{"formula": "LiBa4Ir3N6", "sg": "Im-3m", "xc": "r2SCAN", "magnetization M [μ_B/atom]": 0.00}
{"formula": "Ti3CdN", "sg": "Pm-3m", "xc": "PBEsol", "magnetization M [μ_B/atom]": 0.00}
{"formula": "Al2TiV2O10", "sg": "P-1", "xc": "r²SCAN+U", "magnetization M [μ_B/atom]": 0.00}
{"formula": "aluminium oxyfluoride", "sg": "Pmn2_1", "xc": "r2SCAN", "magnetization M [μ_B/atom]": 0.00}